First-principles data

GeSe$_{2}$Sn (#31), -2.25% biaxial strain in the (010) plane by LDA -> average volume per atom 22.6 Å3/atom
Hf$_{4}$Si$_{5}$W (#166), at 12 GPa by r²SCAN -> average volume per atom 17.0 Å3/atom
Cd$_{4}$S$_{3}$Se (#12), -1% biaxial strain in the (001) plane by GGA-PBE -> average volume per atom 21.3 Å3/atom
Ge$_{3}$Sn (#115), -1.2% uniaxial strain along [110] by GGA-PBE -> average volume per atom 26.8 Å3/atom